trigonal GeSi5 (space group P-3m1), +2% uniaxial strain along [0001]
functional: GFN1-xTB (tight binding)
calculated direct band gap: 0.791 eV

SnMoS2Se2 (space group C2/m)
functional: DFT (LDA)
DOS within ~0.2 eV of EF: 0.591 states/eV per atom

Pu4BiPb3 (space group Pm-3m)
functional: PET-OMat-S (machine-learned potential)
remark: not the ground state
formation enthalpy: 0.00 eV atom⁻¹

C4H12Si (space group Pnma), at 2 GPa
functional: HSE06+D3
calculated direct band gap: 7.654 eV

monoclinic S4TiZr (space group P2/m), -3% biaxial strain in the (100) plane
functional: HSE06+D3
calculated direct band gap: 0.838 eV
energy relative to the unstrained structure: 23.11 meV/atom
average in-plane normal stress (+ tensile, − compressive): -5.790 GPa

Sc4Pd4Cu4Ga2AlIn (space group I-42m)
functional: SOGGA11
calculated bandgap: 0.00 eV

orthorhombic O3Sc2 (space group Pbca)
functional: hybrid DFT (HSE06)
calculated bandgap: 5.71 eV
measured: O3Sc2 (Ia-3): band gap 6.0 eV (approximate)

orthorhombic As4Rb4TiZr (space group I222)
functional: PET-OMat-S (machine-learned potential)
formation enthalpy: -0.65 eV atom⁻¹

orthorhombic InN3ScY (space group Imm2), +1.5% uniaxial strain along [001], other dimensions held
functional: hybrid DFT (HSE06)
calculated bandgap: 2.23 eV

triclinic ClRuTe (space group P1)
functional: rev-vdW-DF2
volume per atom: 23.0 A^3/atom

orthorhombic AgCoCuSn (space group Pmmm), +1.5% shear strain between [010] and [100]
functional: DFT (r2SCAN)
average nearest-neighbor distance ⟨dNN⟩: 2.624 Å
shortest Cu–neighbor distance in the first coordination shell: 2.624 Å
longest Cu–X distance (X = first-shell neighbor): 2.906 Å

Ti3Ni5 (space group Cmmm)
functional: BEEF-vdW
DOS within ~0.2 eV of EF: 1.037 states/eV per atom